[DFT-LDA] MgHg2ZnTe4 (P-4m2): elastic constant C33 = 58.61 GPa, elastic constant C44 = 20.84 GPa, Poisson's ratio (Hill average) = 0.348, longitudinal speed of sound in a polycrystal = 3.190 km/s, transverse speed of sound in a polycrystal = 1.540 km/s, elastic Debye temperature = 163.5 K
[HSE] calcium ruthenium rhodium arsenide CaRuRhAs2 (I-4m2, tetragonal): elastic constant C33 = 121.5 GPa, elastic constant C44 = 53.46 GPa, Poisson's ratio (Hill average) = 0.257, longitudinal speed of sound in a polycrystal = 5.109 km/s, transverse speed of sound in a polycrystal = 2.921 km/s, elastic Debye temperature = 370.9 K
[GGA-PBEsol] Ti4GaPb (P-6m2): elastic constant C33 = 238.0 GPa, elastic constant C44 = 55.86 GPa, Poisson's ratio (Hill average) = 0.292, longitudinal speed of sound in a polycrystal = 5.166 km/s, transverse speed of sound in a polycrystal = 2.801 km/s, elastic Debye temperature = 361.1 K
[AM05] TiSiO4 (I-4m2): elastic constant C33 = 294.9 GPa, elastic constant C44 = 82.08 GPa, Poisson's ratio (Hill average) = 0.309, longitudinal speed of sound in a polycrystal = 9.311 km/s, transverse speed of sound in a polycrystal = 4.892 km/s, elastic Debye temperature = 753.2 K
[GGA-PBEsol] HgCd4S2Se3 (R3m, rhombohedral): elastic constant C33 = 87.05 GPa, elastic constant C44 = 13.54 GPa, Poisson's ratio (Hill average) = 0.368, longitudinal speed of sound in a polycrystal = 3.600 km/s, transverse speed of sound in a polycrystal = 1.645 km/s, elastic Debye temperature = 184.4 K
[GGA-PBEsol] SrZn2Ga3 (P6/mmm): elastic constant C33 = 123.4 GPa, elastic constant C44 = 18.52 GPa, Drude plasma energy (mean over directions) = 7.270 eV, Drude plasma energy (in the basal plane) = 7.193 eV, Drude plasma energy (along c) = 7.423 eV, resistivity times mean free path, ρλ (mean over directions) = 10.17 10⁻¹⁶ Ω m²
[GGA-PBEsol] TaSi3C4 (P3m1): elastic constant C33 = 492.2 GPa, elastic constant C44 = 67.86 GPa, Poisson's ratio (Hill average) = 0.269, longitudinal speed of sound in a polycrystal = 8.023 km/s, transverse speed of sound in a polycrystal = 4.513 km/s, elastic Debye temperature = 667.5 K
[HSE] intermetallic Y2RuNi3 (R-3m, rhombohedral): elastic constant C33 = 199.9 GPa, elastic constant C44 = 37.57 GPa, Poisson's ratio (Hill average) = 0.375, longitudinal speed of sound in a polycrystal = 4.812 km/s, transverse speed of sound in a polycrystal = 2.149 km/s, elastic Debye temperature = 288.8 K
[rVV10] Hg4SiGe3Te4 (P3m1, trigonal): elastic constant C33 = 24.04 GPa, elastic constant C44 = 12.81 GPa, highest zone-centre vibration of the computed cell = 214.7 cm⁻¹, energy of mixing from HgGeTe and HgSiTe in the P3m1 structure = -1.012 meV/atom, Poisson's ratio (Hill average) = 0.301, longitudinal speed of sound in a polycrystal = 2.226 km/s
[rVV10] scandium zirconium nitride Sc2ZrN2 (R-3m, rhombohedral): elastic constant C33 = 250.4 GPa, elastic constant C44 = 8.57 GPa, Poisson's ratio (Hill average) = 0.357
[SOGGA] scandium titanium indium carbide ScTi2InC (P4/mmm, tetragonal): elastic constant C33 = 293.1 GPa, elastic constant C44 = 88.73 GPa, Poisson's ratio (Hill average) = 0.203, longitudinal speed of sound in a polycrystal = 7.035 km/s, transverse speed of sound in a polycrystal = 4.296 km/s, elastic Debye temperature = 563.1 K
[HSE] Nb3AsP2 (P-6m2, hexagonal): elastic constant C33 = 423.6 GPa, elastic constant C44 = 197.6 GPa, Poisson's ratio (Hill average) = 0.239, longitudinal speed of sound in a polycrystal = 7.143 km/s, transverse speed of sound in a polycrystal = 4.185 km/s, elastic Debye temperature = 546.0 K
[GGA-PBEsol] niobium ruthenium zinc germanide NbRu4Zn2Ge (P4/mmm, tetragonal): elastic constant C33 = 340.8 GPa, elastic constant C44 = 117.2 GPa, Poisson's ratio (Hill average) = 0.317, longitudinal speed of sound in a polycrystal = 5.929 km/s, transverse speed of sound in a polycrystal = 3.068 km/s, elastic Debye temperature = 427.1 K
[HSE] yttrium zirconium nitride Y2ZrN3 (P-3m1, trigonal): elastic constant C33 = 410.5 GPa, elastic constant C44 = 153.6 GPa, Poisson's ratio (Hill average) = 0.204, longitudinal speed of sound in a polycrystal = 7.962 km/s, transverse speed of sound in a polycrystal = 4.856 km/s, elastic Debye temperature = 671.5 K
[GGA-PBEsol] MgSnSeO6 (P312, trigonal): elastic constant C33 = 155.6 GPa, elastic constant C44 = 40.06 GPa, Poisson's ratio (Hill average) = 0.292, longitudinal speed of sound in a polycrystal = 6.158 km/s, transverse speed of sound in a polycrystal = 3.337 km/s, elastic Debye temperature = 496.9 K
[HSE] Ba4La2AlInO2 (I4/mmm): elastic constant C33 = 69.49 GPa, elastic constant C44 = 33.65 GPa, Poisson's ratio (Hill average) = 0.255, longitudinal speed of sound in a polycrystal = 3.738 km/s, transverse speed of sound in a polycrystal = 2.143 km/s, elastic Debye temperature = 227.3 K
[GGA-PBEsol] cesium potassium lithium antimonide CsKLiSb (R3m, rhombohedral): elastic constant C33 = 5.42 GPa, elastic constant C44 = 3.27 GPa, Poisson's ratio (Hill average) = 0.231, longitudinal speed of sound in a polycrystal = 2.168 km/s, transverse speed of sound in a polycrystal = 1.282 km/s, elastic Debye temperature = 123.0 K
[HSE] titanium platinum silicide Ti3Pt2Si (P4/mmm, tetragonal): elastic constant C33 = 339.9 GPa, elastic constant C44 = 93.00 GPa, Poisson's ratio (Hill average) = 0.322, longitudinal speed of sound in a polycrystal = 5.311 km/s, transverse speed of sound in a polycrystal = 2.721 km/s, elastic Debye temperature = 369.4 K
[GGA-PBEsol] intermetallic MgYCu2Ga2 (P-3m1, trigonal): elastic constant C33 = 118.5 GPa, elastic constant C44 = 49.67 GPa, Drude plasma energy (mean over directions) = 5.619 eV, Drude plasma energy (in the basal plane) = 5.906 eV, Drude plasma energy (along c) = 4.993 eV, resistivity times mean free path, ρλ (mean over directions) = 10.38 10⁻¹⁶ Ω m²
[GGA-PBEsol] tantalum titanium tungsten carbide Ta2TiWC3 (R3m, rhombohedral): elastic constant C33 = 476.2 GPa, elastic constant C44 = 108.0 GPa, Poisson's ratio (Hill average) = 0.304, longitudinal speed of sound in a polycrystal = 6.008 km/s, transverse speed of sound in a polycrystal = 3.190 km/s, elastic Debye temperature = 469.8 K
[DFT-LDA] Pb2SiGe2C (P3m1, trigonal): elastic constant C33 = 140.9 GPa, elastic constant C44 = 33.34 GPa, highest zone-centre vibration of the computed cell = 598.2 cm⁻¹, energy of mixing from Pb2SiGe3 and Pb2SiC3 in the P3m1 structure = 108.5 meV/atom, Poisson's ratio (Hill average) = 0.269, longitudinal speed of sound in a polycrystal = 3.994 km/s
[GGA-PBEsol] intermetallic MgSc4Zr (P4/mmm, tetragonal): elastic constant C33 = 78.07 GPa, elastic constant C44 = 51.62 GPa, Drude plasma energy (mean over directions) = 3.006 eV, Drude plasma energy (in the basal plane) = 3.348 eV, Drude plasma energy (along c) = 2.165 eV, resistivity times mean free path, ρλ (mean over directions) = 15.31 10⁻¹⁶ Ω m²
[HISS] SrRhGa (P4/nmm): elastic constant C33 = 33.01 GPa, elastic constant C44 = 25.07 GPa, Poisson's ratio (Hill average) = 0.184, longitudinal speed of sound in a polycrystal = 3.688 km/s, transverse speed of sound in a polycrystal = 2.296 km/s, elastic Debye temperature = 260.2 K
[GGA-PBEsol] IrAl2 (P-62m): elastic constant C33 = 277.1 GPa, elastic constant C44 = 68.71 GPa, Poisson's ratio (Hill average) = 0.308, longitudinal speed of sound in a polycrystal = 5.542 km/s, transverse speed of sound in a polycrystal = 2.916 km/s, elastic Debye temperature = 399.1 K